Computed values

Calculations on Ca7Ce8Re8CuH48 [R3m] with hybrid DFT (HSE06) yield a calculated bandgap energy of 0.57 eV.
With r²SCAN, harmonic, we obtain for WRu2Be [Fm-3m] (element: Be) a 1D u_rms(Be) at 298 K (r2SCAN) of 0.091 Å.